First-principles data

At the DFT-r2SCAN level, orthorhombic Al$_4$Cu$_7$Zr$_2$Y$_2$ (Cmm2) shows a signed distance to the hull of all other phases (positive above) of 47 meV per atom. At the r2SCAN level, the cation-first GaInP$_2$/Ga$_4$PAs$_3$ interface with Ga$_4$PAs$_3$ under +2.25% strain (remark: positive if it keeps its carrier in the second material) shows a valence band edge offset of 0.194 eV and a CBM offset of 0.185 eV.